Calculated properties

MnV5O12 (space group P1, #1) by r2SCAN+U (remark: without LO-TO splitting) => ω_max(Γ) 800 1/cm